The reaction Sn* + 4 F* + 2 Zn(C2H5)2(g) → Sn vacancy + SnF2(C2H5)2(g) + 2 ZnF(C2H5)(g) at a top Sn atom (originally bonded to 6 F) on SnF4 (001) surface (in-plane supercell area: 1.65 nm2) was studied in RPBE//r²SCAN+rVV10 (remark: r2SCAN+rVV10 missed its lab check on which materials etch), where its ΔE_overall per atom removed equals 0.00 eV.
Within rev-vdW-DF2//r²SCAN+rVV10, the reaction Zr* + 4 F* + 2 Hhfac(g) → Zr vacancy + ZrF2(hfac)2(g) + 2 HF(g) at a top Zr atom (originally bonded to 6 F; already out on the surface, 6.4 Å from its lattice site) on fluorinated (-111) surface of monoclinic ZrO2 with 18.0 F atoms per nm² (on a reconstructed surface, cell area 1.33 nm²) (remark: r2SCAN+rVV10 missed its lab check on which materials etch; the last uptake includes an O atom's return to its site; the surface has many rebuilt forms, and lower ones may exist; the surface is metastable, as it has a lower form) is found to have a ΔE_overall per atom removed of 1.80 eV.
The reaction Ga* + 3 F* + Zn(C2H5)2(g) → GaF2(C2H5)(g) + ZnF(C2H5)(g) at the added Ga atom (originally bonded to 6 F) on GaF3(01-12) with a single extra GaF3 formula unit (in-plane supercell area: 2.01 nm2) was studied in HSE06-D3(BJ)//r²SCAN+rVV10 (remark: r2SCAN+rVV10 missed its lab check on which materials etch), where its ΔE_overall per atom removed equals 1.77 eV.
The reaction Zr* + 4 F* + 3 SiH4(g) → Zr vacancy + ZrH3F(g) + 3 SiH3F(g) at a top Zr atom (originally bonded to 6 F) on amorphous ZrF4 (1.39 nm² cell) was studied in RPBE//r²SCAN+rVV10 (remark: r2SCAN+rVV10 missed its lab check on which materials etch; one site of one small amorphous model), where its ΔE_overall per atom removed equals 5.10 eV.
The reaction Sc* + 3 F* + 2 Zn(C2H5)2(g) → Sc vacancy + ScF(C2H5)2(g) + 2 ZnF(C2H5)(g) at a top Sc atom (originally bonded to 5 F) on 5-coordinated surface site of ScF3 (100) (in-plane supercell area: 1.62 nm2) was studied in rev-vdW-DF2//r²SCAN+rVV10 (remark: r2SCAN+rVV10 missed its lab check on which materials etch; includes a rearrangement of the surface; the vacancy's form may be peculiar to r2SCAN+rVV10), where its ΔE_overall per atom removed equals 7.68 eV.
Within HSE06-D3(BJ)//r²SCAN+rVV10, the reaction Al* + 3 F* + HBr(g) → Al vacancy + AlF2Br(g) + HF(g) at a top Al atom (originally bonded to 5 F) on α-AlF3 (11-20) surface (in-plane supercell area: 1.39 nm2) (remark: r2SCAN+rVV10 missed its lab check on which materials etch) is found to have a ΔE_overall per atom removed of 4.05 eV.
Within RPBE//r²SCAN+rVV10, the reaction La* + 3 Cl* + DME(g) → La vacancy + LaCl3(DME)(g) (DME = 1,2-dimethoxyethane) at a top La atom (originally bonded to 8 Cl) on LaCl3 (10-10) surface (in-plane supercell area: 1.96 nm2) (remark: not checked against measurements) is found to have a ΔE_overall per atom removed of 1.08 eV.
The reaction In* + 3 F* + 2 N2H4(g) → In vacancy + InF3(N2H4)2(g) at a top In atom (originally bonded to 6 F) on InF3 (01-12) surface (in-plane supercell area: 1.17 nm2) was studied in r²SCAN+rVV10 (remark: not checked against measurements), where its ΔE_overall per atom removed equals 2.13 eV.